Simulation summary

With rev-vdW-DF2, we obtain for the formation of surface-bound EtCp and one O adatom from the adsorbed ring species cyclo[C(CH₂CH₃)(O)CHCHCHCH] on Ni(111) (remark: this method missed its lab check) an Ea from the adsorbed reactant of 0.34 eV.

Calculations on the reaction NiCp(NO)* → Ni(NO)* + (Cp)* on Al/Ni-terminated NiAl(110) with optB88-vdW//rev-vdW-DF2 (remark: the same calculation in rev-vdW-DF2 missed its lab check) yield an Ea from the adsorbed reactant of 1.64 eV and an apparent activation barrier, referenced to the gas-phase reactant of -0.59 eV.

Calculations on the reaction Ru(cyclo[CCHCHCHCHCH])* → Ru* + cyclo[CCHCHCHCHCH]* on Ru(0001) with RPBE//rev-vdW-DF2 yield an Ea from the adsorbed reactant of 0.38 eV.

With rev-vdW-DF2, we obtain for the reaction SiCl3N(C(CH3)(NCH3))(CH3)* → Me-amd* + SiCl3* on Si-terminated MnP-type RhSi(011) (axes b < a < c) (Me-amd: N,N'-dimethylacetamidinate) (remark: this method missed its lab check; a lower, chelated state may have been missed; a lower path, on which other bonds change too, may exist; only an estimate, as no saddle converged) an Ea from the adsorbed reactant of 1.45 eV.

With optB88-vdW//rev-vdW-DF2, we obtain for F–P bond scission of PF* to F* + P* over the Co/Si termination of CoSi(100) (remark: the same calculation in rev-vdW-DF2 missed its lab check) an Ea from the adsorbed reactant of 0.31 eV.

With r2SCAN+rVV10//rev-vdW-DF2, we obtain for the reaction Ta(NH)F3* → TaNF3* + H* on N-terminated ε-TaN(10-11) (remark: the same calculation in rev-vdW-DF2 missed its lab check) an Ea from the adsorbed reactant of 0.92 eV.

With r2SCAN+rVV10//rev-vdW-DF2, we obtain for the reaction Ru(CH3C(CH)C(CH2)CH3)(CO)3* → Ru(CO)3* + CH3C(CH)C(CH2)CH3* on Ru/Si-terminated CsCl-type RuSi(110) (remark: the same calculation in rev-vdW-DF2 missed its lab check; the barrier may be too low, as DFT didn't follow the whole path) an Ea from the adsorbed reactant of 0.51 eV.

With optB88-vdW//rev-vdW-DF2, we obtain for the reaction Si3H8* → SiH3SiHSiH3* + H* on Si-terminated NiSi2(111) (remark: the same calculation in rev-vdW-DF2 missed its lab check) an Ea from the adsorbed reactant of 0.55 eV and an apparent activation barrier, referenced to the gas-phase reactant of -0.09 eV.

With optB88-vdW//rev-vdW-DF2, we obtain for the elementary step AlH(CH₃)Cl* → Al(CH₃)Cl* + H* on the Al-terminated (110) surface of γ-TiAl (remark: the same calculation in rev-vdW-DF2 missed its lab check) an Ea from the adsorbed reactant of 0.08 eV and an apparent activation barrier, referenced to the gas-phase reactant of -1.69 eV.

With RPBE//rev-vdW-DF2, we obtain for the reaction acac* → CH3C(O)CHC(CH2)O* + H* on Ni/Si-terminated NiSi(111) (acac: acetylacetonate) an Ea from the adsorbed reactant of 0.84 eV.

With optB88-vdW//rev-vdW-DF2, we obtain for the reaction Co(Me-amd)2* → Co(CH3NC(CH3)NCH2)(Me-amd)* + H* on Al/Co-terminated CoAl(110) (Me-amd: N,N'-dimethylacetamidinate) (remark: the same calculation in rev-vdW-DF2 missed its lab check) an Ea from the adsorbed reactant of 0.66 eV and an apparent activation barrier, referenced to the gas-phase reactant of -2.94 eV.

With rev-vdW-DF2, we obtain for CH₂CCHC* → CH₂C* + CHC* on Si-terminated PtSi(011) (b < a < c) (remark: this method missed its lab check) an Ea from the adsorbed reactant of 1.81 eV.

Calculations on the decomposition of surface-bound SiClCH₃ to surface-bound CH₃ and SiCl on silicon-terminated C54-TiSi₂(111) with rev-vdW-DF2 (remark: this method missed its lab check) yield an Ea from the adsorbed reactant of 1.29 eV.

Calculations on the surface reaction CCHCHCHC_ads → CHCHCHC_ads + C_ads at the Al/Sc-terminated (111) surface of Al₃Sc with optB88-vdW//rev-vdW-DF2 (remark: the same calculation in rev-vdW-DF2 missed its lab check) yield an Ea from the adsorbed reactant of 1.25 eV.

With optB88-vdW//rev-vdW-DF2, we obtain for the reaction Ti(N(CH3)2)Cp(NH)* → Ti(N(CH3)2)(Cp)* + NH* on N/Ti-terminated TiN(100) (remark: the same calculation in rev-vdW-DF2 missed its lab check) an Ea from the adsorbed reactant of 2.42 eV.

With optB88-vdW//rev-vdW-DF2, we obtain for the reaction TaCp(CO)3* → Ta(CO)3* + (Cp)* on Al-terminated Al3Ta(110) (remark: the same calculation in rev-vdW-DF2 missed its lab check; the path may rise further; only an estimate, as no saddle converged) an Ea from the adsorbed reactant of 1.58 eV.